First-principles data

tetragonal Hf₃Si₄Se (space group I4̄m2, tetragonal) by r2SCAN => net moment 0.00 μB per atom
tetragonal K₃Ir₄P₄ (space group I4/mmm, tetragonal) by r2SCAN+rVV10 => net moment 0.00 μB per atom
rhombohedral MoBO₃ (space group R3̄c, rhombohedral) by r2SCAN+U => volume 10.2 Å³ per atom
MnFe3 (space group P4/mmm) by r2SCAN => largest atomic moment 3.18 μB, magnetisation 0.00 T, size of the spin polarisation at Fermi level 0.00 %, lead of parallel spins over the best other order -42 meV per magnetic atom
hexagonal LaF₃ (space group P6₃/mmc, hexagonal), spin polarisation off by r2SCAN => energy of formation -4.51 eV per atom [expt.: LaF3 (P-3c1): formation enthalpy = -1699 kJ/mol]
monoclinic Na₅Ca₇Co₄N₁₂ (space group C2, monoclinic) by HSE06 => calculated band gap 0.00 eV
ScCu14Al (space group Pmm2), (122) surface by r2SCAN (remark: on the second side of (122), next to Cu and Sc) => energy of NH3's fragments side by side in r2SCAN -1.48 eV
triclinic KHg₄Ga₅S₁₂ (space group P1, triclinic) by r2SCAN => shear modulus 18 GPa, Young's modulus 46 GPa